Simulation summary

[r²SCAN] ZnMn3B4 [Pmmm]: formation enthalpy = -0.31 eV per atom
[r2SCAN+rVV10] Al2Ga2ZnMgTe2Se6 [P-3m1]: formation enthalpy = -0.82 eV per atom
[r2SCAN+rVV10] Zr4Se7S [P3m1]: formation enthalpy = -1.60 eV per atom
[HSE06] Bi4Sr9Ba3Br12 [Pmmm]: formation enthalpy = -1.89 eV per atom
[r²SCAN] TiNiBi4PbBaSi12O36 [P312]: formation enthalpy = -2.58 eV per atom
[r2SCAN+rVV10] SnBi3K3S8 [R-3m]: formation enthalpy = -0.85 eV per atom
[r²SCAN] Sr21B6N20 [P2]: formation enthalpy = -1.03 eV per atom
[r2SCAN+rVV10] MgCsTeBr [P-42m]: formation enthalpy = -1.50 eV per atom
[r²SCAN] InBiSrBaO6 [Pc]: formation enthalpy = -2.14 eV per atom
[r2SCAN+rVV10] MoW2Ta3YS12 [P21/m], no spin: formation enthalpy = -1.27 eV per atom
[r²SCAN] AlCuFe6C [F-43m]: formation enthalpy = 0.06 eV per atom
[r²SCAN] La32CTe23 [I-4]: formation enthalpy = -1.46 eV per atom
[r2SCAN+U] V2CuK2O8 [P4bm]: formation enthalpy = -1.87 eV per atom
[HSE06] KSi [P-43n]: formation enthalpy = -0.06 eV per atom
[r2SCAN+rVV10] K5H(CN2)2 [P4/ncc]: formation enthalpy = -0.58 eV per atom
[r²SCAN] Pb2HfO6 [P42/mnm]: formation enthalpy = -1.87 eV per atom
[r2SCAN+rVV10] AlGaCu2Te4 [Pmn21]: formation enthalpy = -0.35 eV per atom
[r²SCAN] Zr2Ge3 [Immm], no spin: formation enthalpy = -0.67 eV per atom
[r²SCAN] Ga3InS4 [R3m], no spin: formation enthalpy = -0.74 eV per atom
[r²SCAN] BeAl2O4 [Pmma]: formation enthalpy = -3.11 eV per atom; vs experimental value: BeAl2O4 (Pnma): formation enthalpy = -549.4 kcal/mol (298 K)
[r²SCAN] Au2Ta2TiC2 [R-3m]: formation enthalpy = -0.60 eV per atom
[PBEsol] Ti4O5 [I4/m]: formation enthalpy = -2.84 eV per atom
[HSE06+D3] B3AsP2 [Imm2]: formation enthalpy = -0.40 eV per atom
[r2SCAN+rVV10] Hg3CuBr7 [R-3]: formation enthalpy = -0.49 eV per atom